DFT-r2SCAN gives Ca$_{3}$As$_{2}$O$_{6}$ (R$\bar{3}$, no. 148) a formation enthalpy of -2.48 eV atom⁻¹.
DFT-r2SCAN gives Sc$_{3}$Re$_{2}$GeB$_{2}$ (Fmm2, no. 42) a mass density of 8.56 g/cm^3, an E$_{coh}$ per atom of 5.98 eV atom⁻¹ and a DOS(E$_{F}$) of 0.433 per eV per atom.